{"compound": "ordered Ta0.5Nb0.5N", "space_group": "Imm2", "method": "PET-MAD-S 1.6 (machine-learned potential)", "lowest zone-centre optic mode frequency (negative when imaginary) [cm^-1]": 187.9}
{"compound": "ordered AlP0.5As0.25Sb0.25", "space_group": "Pm", "method": "PBE", "lowest zone-centre optic mode frequency (negative when imaginary) [cm^-1]": 57.48}